{"compound": "η-AuSn4", "space_group": "Ccce", "system": "+1.8% shear strain between [001] and [100]", "method": "SevenNet-l3i5 (machine-learned potential)", "energy relative to the unstrained cell [meV/atom]": 0.209, "shear stress [GPa]": 0.139}
{"compound": "KNaPH", "space_group": "P3m1", "system": "under uniaxial strain of +1.5% in the [11-20] direction", "method": "PET-OMat-S (machine-learned potential)", "energy relative to the unstrained cell [meV/atom]": 0.526, "uniaxial stress, positive in tension [GPa]": 0.472}
{"compound": "HfTa4W5", "space_group": "P4/mmm", "system": "+3.6% shear strain between [100] and [001]", "method": "PET-OMAD-S (machine-learned potential)", "energy relative to the unstrained cell [meV/atom]": 3.757, "shear stress [GPa]": 2.022}
{"compound": "Pt2Al3", "space_group": "P-3m1", "system": "+2% uniaxial strain along [11-20]", "method": "EAM (force field)", "remark": "doubtful: it relaxed to a cell whose proportions differ from the given one's by over 8%", "energy relative to the unstrained cell [meV/atom]": -1.712, "uniaxial stress, positive in tension [GPa]": -1.224}
{"compound": "W3Si2", "space_group": "P4/mbm", "system": "(001) in-plane biaxial strain of +2%, no out-of-plane cell relaxation", "method": "PET-OMat-S (machine-learned potential)", "energy relative to the unstrained cell [meV/atom]": 16.70, "mean in-plane stress, positive in tension [GPa]": 8.867}
{"compound": "InGaSSe", "space_group": "R3m", "system": "+1.6% biaxial strain in the (0001) plane", "method": "DFT (LDA)", "energy relative to the unstrained cell [meV/atom]": 4.005, "mean in-plane stress, positive in tension [GPa]": 1.601}
{"compound": "SC16 GaAs", "system": "ε = +2% along [110], all other strain components zero", "method": "DFT (r2SCAN)", "energy relative to the unstrained cell [meV/atom]": 3.433, "uniaxial stress, positive in tension [GPa]": 2.574}
{"compound": "orthorhombic WP2", "system": "sheared by +6.75% between the [001] and [100] axes", "method": "MACE-MPA-0 (machine-learned potential)", "energy relative to the unstrained cell [meV/atom]": 30.11, "shear stress [GPa]": 9.657}
{"compound": "RhNi7", "space_group": "Fm-3m", "system": "-2.4% biaxial strain in the (001) plane", "method": "DFT (PBEsol)", "energy relative to the unstrained cell [meV/atom]": 12.84, "mean in-plane stress, positive in tension [GPa]": -7.998}
{"compound": "BaSrAgBi", "space_group": "F-43m", "system": "biaxial ε∥ = +2%, (111) plane", "method": "DFT (LDA)", "energy relative to the unstrained cell [meV/atom]": 5.141, "mean in-plane stress, positive in tension [GPa]": 1.304}
{"compound": "gray As", "space_group": "R-3m", "system": "+2.4% biaxial strain in the (0001) plane", "method": "rev-vdW-DF2", "energy relative to the unstrained cell [meV/atom]": 9.676, "mean in-plane stress, positive in tension [GPa]": 3.166}
{"compound": "zinc-blende MgSe", "system": "(001) in-plane biaxial strain of +3%, no out-of-plane cell relaxation", "method": "DFT (LDA)", "energy relative to the unstrained cell [meV/atom]": 14.42, "mean in-plane stress, positive in tension [GPa]": 2.866}